| Crystal | Space group | System | Method | Result |
|---|---|---|---|---|
| HfMn3P2 | I4mm | - | AM05 | electronic density of states near the Fermi level (within about 0.2 eV) 0.670 states/eV per atom; electron spin polarization in an energy window around E_F -1.53 %; maximum spin magnetic moment on a single atom 2.899 Bohr magnetons |
| Li4MgN2 | R-3m | - | DFT (r2SCAN) | computed bandgap energy 0.59 eV |
| F3Li3MoO3 | R3 | at 3 GPa | hybrid DFT (HSE06) | computed bandgap energy 5.66 eV |
| AuBa2P | Fm-3m | - | MACE-MPA-0 (machine-learned potential) | volume per atom 31.4 Å³ per atom |